DFT results

Crystal	System	Method	Remark	Result
α-cristobalite SiO2(101) with 4.9 single silanols per nm²	surface O atom (bonded to Si, and to Si of the adsorbate; 0.3 Å below the adsorbate-free surface's top heavy atom) beside the adsorbed product of the step O-Si(nPr)(OMe)2* + H2O → O-Si(OH)(OMe)2* + C3H8 (earlier: Si(nPr)(OMe)3 binds at O-H and loses OMe as MeOH), coverage 0.61 per nm²	HSE06 ΔSCF on r²SCAN+rVV10 geometries	its lab check passed, but had no case like this; the product may have lower forms	BE(O 1s) relative to E_vac of the surface prior to adsorption (single-line experimental calibration) 537.96 eV; O 1s BE shift from the substrate signal 0.01 eV
Mo(110)-(2×1) with 0.5 ML of O in threefold hollow sites	O atom (bonded to C, and to 2 Mo of the surface) of intact adsorbed CF3COOH, at a coverage of 0.89/nm²	PBEsol ΔSCF on r²SCAN+rVV10 geometries	its lab check passed, but had no case like this; at best metastable, as a reacted form is lower	O 1s core-electron binding energy (CEBE) from EF on a scale anchored to one measured line 532.95 eV